| crystal | symmetry | method | remark | net magnetization [μB/atom] |
|---|---|---|---|---|
| YMg2In3 | Immm | DFT-r2SCAN | the magnetic order is undecided | 0.08 |
| VLi2F6 | #136 | DFT-r2SCAN | the magnetic order is undecided | 0.11 |
| Ga3Fe5 | #139 | DFT-r2SCAN | - | 1.57 |
| Ga2Co3Mn | #65 | DFT-r2SCAN | - | 0.00 |
| Na3LaO3 | Pm-3m | DFT-HSE06 | - | 0.00 |
| olivine MgLiAsO4 | - | r2SCAN+U | - | 0.00 |
| HgMg3O4 | #31 | DFT-r2SCAN | - | 0.00 |
| OsKSi | #129 | optB86b-vdW | - | 0.00 |
| perovskite SrHfS3 | Pnma | r2SCAN+rVV10 | - | 0.00 |
| Mo2CuTmO8 | #15 | DFT-r2SCAN | 4f moments left out | 0.00 |
| chalcopyrite-type ZGP | - | r2SCAN+rVV10 | - | 0.00 |
| Y2SiTe | #141 | r2SCAN+rVV10 | - | 0.00 |